DFT results

When a (010) slab of monoclinic BaSbAs (P21/m) (slab thickness = 10.7 Å) is calculated with r²SCAN+SOC (remark: doubtful), the DOS near EF (about ±0.2 eV) is 0.496 states/eV per atom.